L10 AuCu (P4/mmm), (110) surface, 4.0 Å film by GGA-PBE -> mean nearest-neighbour distance 2.639 angstrom, vertical distance between the film's topmost and bottommost nuclei 2.118 angstrom, minimum interatomic distance 2.614 angstrom
(100)-oriented TiIrSi2 surface (Pmn2_1, orthorhombic), thickness t = 5.9 Å by GGA-PBEsol -> mean nearest-neighbour distance 2.452 angstrom, vertical distance between the film's topmost and bottommost nuclei 4.179 angstrom, minimum interatomic distance 2.337 angstrom
(111)-oriented CaF2-type nickel disilicide surface, thickness t = 12.6 Å by GGA-PBE -> mean nearest-neighbour distance 2.337 angstrom, vertical distance between the film's topmost and bottommost nuclei 10.78 angstrom, minimum interatomic distance 2.320 angstrom
(010)-oriented delta-caesium lead iodide surface (Pnma, orthorhombic), thickness t = 7.1 Å by GGA-PBEsol -> mean nearest-neighbour distance 3.198 angstrom, vertical distance between the film's topmost and bottommost nuclei 7.146 angstrom, minimum interatomic distance 2.949 angstrom
(11-20)-oriented w-boron nitride surface (P6_3mc, hexagonal), thickness t = 5.1 Å by GGA-PBE -> mean nearest-neighbour distance 1.465 angstrom, vertical distance between the film's topmost and bottommost nuclei 3.727 angstrom, minimum interatomic distance 1.419 angstrom
(11-20)-oriented AlB2P2As surface (P3m1, trigonal), thickness t = 8.3 Å by GGA-PBEsol -> mean nearest-neighbour distance 2.048 angstrom, vertical distance between the film's topmost and bottommost nuclei 8.232 angstrom, minimum interatomic distance 1.908 angstrom
(100)-oriented GaAl2P2N surface (Imm2, orthorhombic), thickness t = 7.2 Å by GGA-PBEsol -> mean nearest-neighbour distance 2.114 angstrom, vertical distance between the film's topmost and bottommost nuclei 6.063 angstrom, minimum interatomic distance 1.855 angstrom
(11-20)-oriented Pb2STe surface (R-3m, rhombohedral), thickness t = 6.5 Å by GGA-PBEsol -> mean nearest-neighbour distance 2.936 angstrom, vertical distance between the film's topmost and bottommost nuclei 4.600 angstrom, minimum interatomic distance 2.857 angstrom
(0001)-oriented InGaO3 surface (R-3, rhombohedral), thickness t = 14.1 Å by GGA-PBEsol -> mean nearest-neighbour distance 1.988 angstrom, vertical distance between the film's topmost and bottommost nuclei 12.03 angstrom, minimum interatomic distance 1.919 angstrom
L12 ScAl3 (Pm-3m), (111) surface, 9.4 Å film by GGA-PBEsol -> mean nearest-neighbour distance 2.848 angstrom, vertical distance between the film's topmost and bottommost nuclei 7.329 angstrom, minimum interatomic distance 2.835 angstrom
(100)-oriented tetragonal tungstic oxide surface (P4/ncc, tetragonal), thickness t = 7.9 Å by GGA-PBEsol -> mean nearest-neighbour distance 1.784 angstrom, vertical distance between the film's topmost and bottommost nuclei 7.992 angstrom, minimum interatomic distance 1.713 angstrom
(010)-oriented Sb2SeTe2 surface (Pm, monoclinic), thickness t = 6.3 Å by GGA-PBE -> mean nearest-neighbour distance 2.758 angstrom, vertical distance between the film's topmost and bottommost nuclei 4.753 angstrom, minimum interatomic distance 2.608 angstrom
MoPt (Pmma), (001) surface, 4.9 Å film by LDA -> mean nearest-neighbour distance 2.678 angstrom, vertical distance between the film's topmost and bottommost nuclei 2.967 angstrom, minimum interatomic distance 2.678 angstrom
(100)-oriented Ni2CuSn surface (Ama2, orthorhombic), thickness t = 8.5 Å by GGA-PBEsol -> mean nearest-neighbour distance 2.521 angstrom, vertical distance between the film's topmost and bottommost nuclei 6.771 angstrom, minimum interatomic distance 2.472 angstrom
iron(III) oxychloride (Pmmn, orthorhombic), atomically thin sheet, number of layers: 2 by rev-vdW-DF2 -> mean nearest-neighbour distance 2.049 angstrom, vertical distance between the top and bottom atoms 12.96 angstrom, average interlayer spacing 7.811 angstrom
mercury(II) telluride, (110) slab, ~12 Å thick, outermost Te replaced by Se by GGA-PBEsol -> mean nearest-neighbour distance 2.705 angstrom, vertical distance between the top and bottom atoms 9.120 angstrom, shortest interatomic distance between a substituted site and the remainder of the film 2.629 angstrom
YBiSSe2 (R3m), sheet, 3 layers by PBE+D3(BJ) -> mean nearest-neighbour distance 2.784 angstrom, vertical distance between the top and bottom atoms 25.43 angstrom, average interlayer spacing 9.418 angstrom
vacancy-ordered double perovskite rubidium hexabromostannate(IV) (Fm-3m, cubic), (111) surface plane, thickness t = 18.4 Å by r²SCAN -> mean nearest-neighbour distance 2.865 angstrom, vertical distance between the film's topmost and bottommost nuclei 15.46 angstrom, minimum interatomic distance 2.612 angstrom
(11-20)-oriented Pb2SSe surface (R-3m, rhombohedral), thickness t = 4.3 Å by r²SCAN -> mean nearest-neighbour distance 2.742 angstrom, vertical distance between the film's topmost and bottommost nuclei 2.041 angstrom, minimum interatomic distance 2.710 angstrom
(010)-oriented alpha′-digallium trisulfide surface (Cc, monoclinic), thickness t = 6.6 Å by GGA-PBE -> mean nearest-neighbour distance 2.283 angstrom, vertical distance between the film's topmost and bottommost nuclei 5.080 angstrom, minimum interatomic distance 2.213 angstrom
WGeSn (C2/m), (100) surface, 4.3 Å film by GGA-PBEsol -> mean nearest-neighbour distance 2.733 angstrom, vertical distance between the film's topmost and bottommost nuclei 2.976 angstrom, minimum interatomic distance 2.584 angstrom
(10-10)-oriented TiSiC2 surface (P6_3mc, hexagonal), thickness t = 14.0 Å by GGA-PBE -> mean nearest-neighbour distance 1.910 angstrom, vertical distance between the film's topmost and bottommost nuclei 13.28 angstrom, minimum interatomic distance 1.789 angstrom
AsP, (11-20) film, about 9 Å thick, with Si for the outermost As by GGA-PBEsol -> mean nearest-neighbour distance 2.304 angstrom, vertical distance between the top and bottom atoms 7.081 angstrom, shortest interatomic distance between a substituted site and the remainder of the film 2.264 angstrom
TiNbO4 (Cmmm), (100) surface, 9.9 Å film by GGA-PBEsol -> mean nearest-neighbour distance 1.917 angstrom, vertical distance between the film's topmost and bottommost nuclei 9.118 angstrom, minimum interatomic distance 1.817 angstrom